According to DFT (LDA), the (001) surface of Pb4CdS5 [Immm] (10.3 Å film) has a work function of 4.44 eV.

At the DFT-r2SCAN level, the Ti2TaCo3 (101) surface [P4/mmm, tetragonal] (film thickness 8.2 Å) shows a work function of 3.76 eV.

According to HSE12s, the In2Te (100) surface [Cmcm, orthorhombic] (film thickness 4.3 Å) has a work function of 4.51 eV.

At the WC level, the Ga2Sn2Bi (101) surface [I4/mmm, tetragonal] (film thickness 3.8 Å) shows a work function of 4.13 eV.